Calculated properties

[HSE06 hybrid DFT] Gd2YMg2Si3O11N [I-4]: calculated minimum direct band gap = 3.55 eV, calculated electronic band gap E_g with SOC included = 3.55 eV